Computed values

Compound; Case; Functional; Average Ti–N bond length [Å]; Nearest N–H distance between neighboring molecules [Å]; Intermolecular d_min(H···H) [Å]; Nearest C–H distance between neighboring molecules [Å]
solid Ti(C11H19N2)3(C4H6N3) (C11H19N2 has SMILES CC(C)(C)c1cc(C(C)(C)C)[n-]n1, C4H6N3 has SMILES Cc1n[n-]c(C)n1); molecular crystal, space group P21/c, 4 formula units per primitive cell, an ordered model of a disordered crystal; rev-vdW-DF2; 2.042; 2.51; 2.14; 2.77